DFT results

* Mo2CoNi [I4/mmm]: DFT (PBEsol) N(E) within ~0.4 eV of E$_{F}$ 0.926 states/eV per atom, near-E$_{F}$ spin polarization 5.50 %, largest atomic spin magnetic moment 0.515 μB